Computed values

r²SCAN, intrinsic part, bands filled at 300 K run on Bi7Pt10O24 in P1 finished: intrinsic spin Hall conductivity calculated with r²SCAN = 319 ħ/e S/cm, σSH (r2SCAN, spin ∥ spin current) = 436 ħ/e S/cm
r²SCAN, intrinsic part, bands filled at 300 K run on Ta6C3N in R-3 finished: intrinsic spin Hall conductivity calculated with r²SCAN = -766 ħ/e S/cm, σSH (r2SCAN, spin ∥ spin current) = 292 ħ/e S/cm
r²SCAN, intrinsic part, bands filled at 300 K run on TlBi2AuTe4 in R-3m finished: intrinsic spin Hall conductivity calculated with r²SCAN = -7 ħ/e S/cm, σSH (r2SCAN, spin ∥ spin current) = 33 ħ/e S/cm
r²SCAN, intrinsic part, bands filled at 300 K run on BiTe2 in C2/m finished: intrinsic spin Hall conductivity calculated with r²SCAN = 480 ħ/e S/cm, σSH (r2SCAN, spin ∥ spin current) = 101 ħ/e S/cm